DFT results

compound; functional; specific resistance γR [fΩ m²]
form II of the (101̄4) grain boundary in Ru; LDA (SIESTA, unrelaxed, basis: double-ζ polarised); 0.5093
Σ27(115) boundary of Cu with a single vacancy (large-volume site); r2SCAN (our DFT code, on a learned potential's structure); 0.4079